compound  system  theory  remark  result
amorphous indium gallium zinc oxide with an atomic ratio of In:Ga:Zn = 4:2:3  O atom (neighbours In at 2.05 Å (which has 5 O), In at 2.06 Å (5 O), In at 2.14 Å (5 O); 2.54 Å from the defect) at an O vacancy holding one H (charge -1; as H on metal; the missing O was bonded to 3 In and 1 Zn; nearest metals In at 1.9 Å, In at 2.2 Å, In at 2.2 Å, In at 2.4 Å and Zn at 2.9 Å)  r2SCAN meta-GGA  not checked against measurements; a learned potential made the glass; it may ionize in a larger cell; metals trap two of the electrons, and in HSE06 such forms are almost never as stable as charge +1; without the cell's charged background, about 0.2 eV higher per unit of positive charge; with the core hole its sign may differ  initial-state O 1s core-level binding energy shift relative to the O average in the defect-free film -1.42 eV; initial-state ΔBE(O 1s) vs. the same atom without the defect -1.18 eV
hydroxylated β-Ga2O3(010) (5.8 terminal + 5.8 bridging OH per nm²) with adsorbed HCl  adsorbed without dissociation, 0.73/nm²  r²SCAN+rVV10  not checked against measurements; at best metastable, as a reacted form is lower in r2SCAN+rVV10  adsorption energy (negative if bound) -0.54 eV
wurtzite OZn  substitutional Li impurity at the Zn site adjacent to a substitutional Cu impurity at the Zn site, lowest-energy structure taken separately for each charge  r2SCAN meta-GGA  not checked against measurements  relaxation volume ΔV_rel of the 0 charge state -4.3 Å3; strain derivative of the formation energy in charge state 0 under tensile biaxial strain in the (001) plane 52 meV/%; rate of change of the formation energy with uniaxial-stress tensile strain along [100], q = 0, lowest value over orientations 11 meV/%; highest slope of formation energy vs. tensile strain among defect orientations, uniaxial stress along [100], charge 0 20 meV/%
O in place of one Mo atom 4.1 Å below the Si-terminated Mo3Si(110) surface  O relaxes off the site  rev-vdW-DF2  this method missed its lab check on pure metals  reaction energy for substituting O for Mo, consuming H2O(g) and releasing H2(g) and Mo(s) 2.70 eV